Simulation summary

| crystal | space group | theory | remark | highest-frequency Γ mode without LO–TO splitting [cm^-1] |
|---|---|---|---|---|
| Sc$_{4}$FeIr | P4/mmm | PET-OMat-S (machine-learned potential) | without LO-TO splitting | 282 |
| Ca$_{2}$UCdO$_{6}$ | Fm$\bar{3}$m | MACE-MPA-0 (machine-learned potential) | without LO-TO splitting | 771 |